Computed values

Compound, Symmetry, Functional, Volume [Å3/atom]
ReRh₃As₄, Pm, PET-OMat-S (machine-learned potential), 15.9
ZrNb2CrC4, R3m, PBEsol, 10.7
Ga₂Pt₄Ca₃, C2/m, PBEsol, 20.6
Ti₃Zr₂O₅, C2/m, r²SCAN, 12.0
HgPd₂MgLa, F222, PBEsol, 21.0
AgCoTi₄, P4/mmm, MACE-MPA-0 (machine-learned potential), 15.8
AuCuAg₆La₈, I4/mmm, PBEsol, 25.9
HfTiAg10, I4/mmm, mBEEF, 17.6
LaBaNO, Pca2₁, HSE06, 23.6
Ti₂N₂O, Cmc2₁, HSE06, 16.2
NdSb₂O₄I, P4/mmm, PBEsol, 17.3
Cd₄BeSe₂S₃, C2, r²SCAN, 24.0